CoCp(CO)2 adsorbed on fluorinated wurtzite ZnO(10-10), with 11.9 F per nm², coverage 0.75 per nm², intact / r²SCAN+rVV10 (remark: the surface is metastable, as it has a lower form; a bond of the surface opens) / Bader net charge on the adsorbed molecule or its fragments: 0.34 e / adsorption-induced change in vacuum level, ΔE$_{vac}$: -1.94 eV
CH$_{3}$CH on the Si-terminated (110) surface of Mo$_{3}$Si / rev-vdW-DF2 / net adsorbate charge (Bader partitioning of the electron density): -0.90 e / ΔΦ upon adsorption (1 adsorbate per 1.35 nm²): -0.07 eV / ω$_{max}$ of the adsorbate (harmonic): 2958 cm-1
AlMeCl2 adsorbed on a free monolayer of MoS2, coverage 0.72 per nm², intact / r²SCAN+rVV10 / Bader net charge on the adsorbed molecule or its fragments: 0.03 e / adsorption-induced change in vacuum level, ΔE$_{vac}$: 0.49 eV
WF$_{6}$ adsorbed on amorphous Al$_{2}$O$_{3}$ (F: 7.2 nm⁻²), coverage 0.90 per nm², intact / r²SCAN+rVV10 (remark: one small patch, and a learned potential made the glass; the surface is metastable, as it has a lower form; a bond of the surface opens) / Bader net charge on the adsorbed molecule or its fragments: -0.63 e / adsorption-induced change in vacuum level, ΔE$_{vac}$: -0.05 eV
Cp adsorbed on Al/Ni-terminated NiAl(110) precovered with 12.2 Al per nm², 1.64 nm² cell / rev-vdW-DF2 / net adsorbate charge (Bader partitioning of the electron density): -1.95 e / ΔΦ$_{ads}$: -0.33 eV / ω$_{max}$ of the adsorbate (harmonic): 3081 cm-1
W(CO)$_{6}$ adsorption complex on clean Co(0001), coverage 1.19 per nm², intact / r²SCAN+rVV10 (remark: at best metastable, as a reacted form is lower in r2SCAN+rVV10) / Bader net charge on the adsorbed molecule or its fragments: -1.21 e / change in work function on adsorption (ΔΦ): 0.28 eV / absolute Hirshfeld spin moment of the adsorbate: 0.41 Bohr magnetons
pyridine adsorbed on bare RuAl(110), coverage 1.00 per nm², intact / r²SCAN+rVV10 / Bader net charge on the adsorbed molecule or its fragments: -1.15 e / change in work function on adsorption (ΔΦ): -0.72 eV
Hf(OiPr)4 adsorbed on α-cristobalite SiO2(101) with 4.9 single silanols per nm², coverage 0.61 per nm², intact / r²SCAN+rVV10 (remark: at best metastable, as a reacted form is lower in r2SCAN+rVV10) / Bader net charge on the adsorbed molecule or its fragments: 0.06 e / adsorption-induced change in vacuum level, ΔE$_{vac}$: -0.28 eV
MoO(N(CH$_{3}$)$_{2}$)* on Mo(321) / rev-vdW-DF2 / net adsorbate charge (Bader partitioning of the electron density): -1.04 e / ΔΦ upon adsorption (1 adsorbate per 1.11 nm²): -0.46 eV / ω$_{max}$ of the adsorbate (harmonic): 2973 cm-1
acetylacetone enol adsorbed on a bare Ir(111) slab, coverage 0.98 per nm², intact / r²SCAN+rVV10 / Bader net charge on the adsorbed molecule or its fragments: -0.43 e / change in work function on adsorption (ΔΦ): -1.02 eV
MoF6 adsorbed on bare monoclinic WO3(001), coverage 0.92 per nm², intact / r²SCAN+rVV10 / Bader net charge on the adsorbed molecule or its fragments: 0.00 e / adsorption-induced change in vacuum level, ΔE$_{vac}$: -0.57 eV
HfCl4 adsorbed on bare InP(110), coverage 0.68 per nm², intact / r²SCAN+rVV10 / Bader net charge on the adsorbed molecule or its fragments: -0.29 e / adsorption-induced change in vacuum level, ΔE$_{vac}$: 0.45 eV
TaF$_{5}$ on Si(111) terminated by one H atom per surface Si atom, coverage 0.87 per nm², intact / r²SCAN+rVV10 / Bader net charge on the adsorbed molecule or its fragments: -0.12 e / adsorption-induced change in vacuum level, ΔE$_{vac}$: 0.38 eV
CCHCHCCHC* on N-precovered Rh(111), 4.0 N nm⁻², 1.01 nm² cell / rev-vdW-DF2 (remark: the layer rearranges into a higher form than its reference, and a lower one may exist) / net adsorbate charge (Bader partitioning of the electron density): -0.70 e / ΔΦ$_{ads}$: -0.76 eV / ω$_{max}$ of the adsorbate (harmonic): 3064 cm-1
SiCl$_{3}$ adsorbate on a Ni/Si-terminated NiSi(010) slab (bulk axes b < a < c) / rev-vdW-DF2 / net adsorbate charge (Bader partitioning of the electron density): -0.41 e / ΔΦ upon adsorption (1 adsorbate per 1.16 nm²): 0.09 eV / ω$_{max}$ of the adsorbate (harmonic): 534 cm-1
Si(CH3)(OCH(CH2N(CH3)2)(CH3)) adsorbed on Ni(111) / rev-vdW-DF2 / net adsorbate charge (Bader partitioning of the electron density): 0.41 e / ΔΦ upon adsorption (1 adsorbate per 0.85 nm²): -1.34 eV / ω$_{max}$ of the adsorbate (harmonic): 3046 cm-1
SiH3(NEt2) adsorbed on hydroxylated monoclinic ZrO2(-111), with 4.5 bridging OH per nm², coverage 0.75 per nm², intact / r²SCAN+rVV10 (remark: a bond of the surface opens) / Bader net charge on the adsorbed molecule or its fragments: 0.27 e / adsorption-induced change in vacuum level, ΔE$_{vac}$: -0.07 eV
Ru(acac)3 adsorbed on W(110), with half a layer of O in threefold hollows (2×1), coverage 0.59 per nm², intact / r²SCAN+rVV10 (remark: partly dissociated, with a bond stretched by over 18%) / Bader net charge on the adsorbed molecule or its fragments: -0.45 e / change in work function on adsorption (ΔΦ): -1.69 eV / absolute Hirshfeld spin moment of the adsorbate: 0.00 Bohr magnetons
TiF$_{4}$ adsorption complex on clean Cu(111), coverage 1.14 per nm², intact / r²SCAN+rVV10 / Bader net charge on the adsorbed molecule or its fragments: -0.11 e / change in work function on adsorption (ΔΦ): -0.03 eV
tBuNH2 adsorbed on Si0.5Ge0.5(100)-(2×1), with one H on each dimer atom, coverage 0.82 per nm², intact / r²SCAN+rVV10 (remark: one random arrangement of the alloy) / Bader net charge on the adsorbed molecule or its fragments: -0.01 e / adsorption-induced change in vacuum level, ΔE$_{vac}$: -0.21 eV
Ta(CH3O) adsorbed on N-terminated ε-TaN(10-11) / rev-vdW-DF2 / net adsorbate charge (Bader partitioning of the electron density): 0.83 e / ΔΦ upon adsorption (1 adsorbate per 1.12 nm²): -0.43 eV / ω$_{max}$ of the adsorbate (harmonic): 2994 cm-1
OH adsorbate on a Si/Ti-terminated (131) slab of C54-type TiSi$_{2}$ (bulk axes a < b < c) / rev-vdW-DF2 / net adsorbate charge (Bader partitioning of the electron density): -0.56 e / ΔΦ upon adsorption (1 adsorbate per 1.11 nm²): -0.10 eV / ω$_{max}$ of the adsorbate (harmonic): 3794 cm-1
MoOCl$_{4}$ at the OH-terminated 4H-SiC(0001) surface, one OH per topmost Si, coverage 1.02 per nm², intact / r²SCAN+rVV10 (remark: the gap nearly closes, so it's sensitive to the cell and method; an idealized termination) / Bader net charge on the adsorbed molecule or its fragments: -0.07 e / adsorption-induced change in vacuum level, ΔE$_{vac}$: 0.46 eV
MoO(OH) adsorbed on the Mo/N-terminated (001) surface of β-Mo$_{2}$N / rev-vdW-DF2 / net adsorbate charge (Bader partitioning of the electron density): -0.70 e / ΔΦ upon adsorption (1 adsorbate per 1.08 nm²): -0.16 eV / ω$_{max}$ of the adsorbate (harmonic): 3665 cm-1
Ti(N(CH3)2)2Cl adsorbed on Al-terminated Al3Ti(110) / rev-vdW-DF2 / net adsorbate charge (Bader partitioning of the electron density): -0.79 e / ΔΦ upon adsorption (1 adsorbate per 1.4 nm²): -0.60 eV / ω$_{max}$ of the adsorbate (harmonic): 2995 cm-1
cyclic adsorbate cyclo[CCCH$_{2}$CH$_{2}$CH(O)CH] on a Ru(0001) slab / rev-vdW-DF2 / net adsorbate charge (Bader partitioning of the electron density): -1.16 e / ΔΦ upon adsorption (1 adsorbate per 1.02 nm²): -0.96 eV / ω$_{max}$ of the adsorbate (harmonic): 3034 cm-1
F$_{2}$ on a fluorinated monoclinic HfO$_{2}$(001) slab with 7.6 F in bridging sites per nm², coverage 0.95 per nm², intact / r²SCAN+rVV10 (remark: one of several forms of this termination; the surface is metastable, as it has a lower form; at best metastable, as a reacted form is lower in r2SCAN+rVV10) / Bader net charge on the adsorbed molecule or its fragments: -0.01 e / adsorption-induced change in vacuum level, ΔE$_{vac}$: -0.17 eV
cyclo[CH(SiCl2)CHCHCHCH] adsorbed on Si-terminated ZrSi2(021) (axes c < a < b) / rev-vdW-DF2 / net adsorbate charge (Bader partitioning of the electron density): -1.19 e / ΔΦ upon adsorption (1 adsorbate per 0.92 nm²): -0.60 eV / ω$_{max}$ of the adsorbate (harmonic): 3134 cm-1
NH$_{3}$ adsorbed on hydroxylated anatase TiO$_{2}$(001) with 4.7 × 10¹⁴ terminal OH per cm², coverage 0.78 per nm², intact / r²SCAN+rVV10 (remark: the real surface's reconstruction is left out; at best metastable, as a reacted form is lower in r2SCAN+rVV10) / Bader net charge on the adsorbed molecule or its fragments: 0.13 e / adsorption-induced change in vacuum level, ΔE$_{vac}$: -0.54 eV
CH on the Al/Sc-terminated (111) surface of Al$_{3}$Sc at an initial N coverage of 14.6 atoms nm⁻², 1.16 nm² cell / rev-vdW-DF2 (remark: the surface itself rearranges; the layer rearranges into a lower form than its reference; the layer has a lower arrangement that the search missed; may include a further rebuilding of the surface) / net adsorbate charge (Bader partitioning of the electron density): -1.96 e / ΔΦ$_{ads}$: 0.08 eV / ω$_{max}$ of the adsorbate (harmonic): 3067 cm-1
HCl adsorbed on TiN(111), with a full layer of O in the places of the next N, and H on one O in three, coverage 1.08 per nm², intact / r²SCAN+rVV10 (remark: an idealized termination) / Bader net charge on the adsorbed molecule or its fragments: -0.07 e / change in work function on adsorption (ΔΦ): 0.98 eV
adsorbed CH$_{2}$C(CH)CH$_{2}$ on Al-terminated θ-CuAl$_{2}$(001) / rev-vdW-DF2 (remark: the surface itself rearranges) / net adsorbate charge (Bader partitioning of the electron density): -2.21 e / ΔΦ upon adsorption (1 adsorbate per 1.46 nm²): -0.14 eV / ω$_{max}$ of the adsorbate (harmonic): 3064 cm-1